Task: estimate the SevenNet-0 (machine-learned potential) result for Cr₄ScC₄ (space group I4/m).
Answer: mean atomic volume 10 Å³/atom

Task: estimate the PBE0 result for TlAuI₄ (space group C2/m).
Answer: calculated energy gap 1.7 eV

Q: What does GGA-PBEsol give for ordered LaP₀.₅As₀.₅ (space group Fd3̄m)?
A: The mass density is 5.775 g/cm^3, the mean distance to the closest neighbouring atom is 3.010 Å and the unit cell dimension a is 12.09 Å.

Task: estimate the r²SCAN result for Cu₃Cr (space group Pmmn) (under biaxial strain of -2% in the (001) plane).
Answer: DOS within ~0.2 eV of E_F 0.449 states/eV per atom and largest atomic spin magnetic moment 3.590 Bohr magnetons